{"compound": "2×1 reconstructed Si₀.₅Ge₀.₅(100) surface, each dimer atom bearing one H, with O added at a density of 13.1 per square nanometre", "system": "recoil ejection of H from the surface, hydrogen at the very top of the slab, attached through 1 H–O bond, recoiling perpendicularly outward, 0 K, 1.22 nm² cell", "method": "r2SCAN molecular dynamics", "remark": "not checked against measurements", "outward E_kin of H after escape (estimate for 6.822 eV recoil) [eV]": 0.04, "outward E_kin of H after escape (estimate for 7.609 eV recoil) [eV]": 1.24}